Calculated properties

1. CH3CHOH adsorbed on the MeCp-precovered Ru(0001) surface (1.9 MeCp/nm²), lateral cell area: 1.59 nm²: optB88-vdW//rev-vdW-DF2 (remark: the same calculation in rev-vdW-DF2 missed its lab check on clean surfaces) energy of formation from CH4(g), H2O(g) and H2(g) 1.37 eV